surface reaction Ir(PF3)2_ads → Ir(PF3)_ads + PF3_ads over Ir(111) by RPBE//rev-vdW-DF2 (remark: the saddle has no imaginary mode on a rigid slab) → activation barrier from the adsorbed reactant 0.65 eV